First-principles data

r2SCAN, against HSE06's band edges gives interstitial Cu in InNbO4 (space group P2/c) a defect's donor level, below the conduction-band bottom of 0.57 eV and a defect's deepest level, from the nearer band edge of 2.19 eV.

RPBE gives the (100) surface of Th2Zr3Si4 (space group P21/c) an adsorption energy of whole N2 in RPBE of -0.91 eV.

the study of doping limits (r2SCAN, against HSE06's band edges) gives CaSnO3 (space group Pnma) a n-type doping limit below the conduction-band bottom of -0.32 eV and a p-type doping limit above the valence-band top of 1.47 eV.

r2SCAN+rVV10 predicts that the (103) surface of Ag₂CuSbSe₄ (space group #121) (remark: perhaps lowered by a distortion) has a surface energy of 0.5 J/m².

r2SCANh gives Hg8Zn7TiO16 (space group C2/m) a volume of 13 Å³ per atom.

r2SCAN meta-GGA predicts that CaCd₄O₅ (space group #187) has an electronic permittivity by r2SCAN of 5.01.

r2SCAN+rVV10 gives the (010) surface of In₃SbTe₃ (space group #8) a surface energy of 0.4 J/m².

r2SCAN+rVV10 predicts that Mg₄CoIn₇Sn₄As₁₆ (space group #82) has a bulk modulus of 58 GPa.

r2SCAN meta-GGA gives antiperovskite La₃AlN a formation energy of -0.9 eV per atom.

r2SCAN meta-GGA gives Ti12Ga8N3S (space group R32) (no spin) a formation energy of -1.0 eV per atom.

r2SCAN meta-GGA predicts that a neutral vacancy on the O sublattice in TlSmW₂O₈ (space group #12) (remark: 4f moments left out) has a change of the net moment by a vacancy of 0.00 μB.

r2SCAN meta-GGA gives Hf5MnZn4 (space group P4/mmm) (remark: 59% if the elements aren't told apart) a share of the equilibrium shape on its main form of face of 38 %.